With optPBE-vdW, we obtain for F3Mg3N (Pm-3m, #221) a formation energy per atom of -2.78 eV atom⁻¹.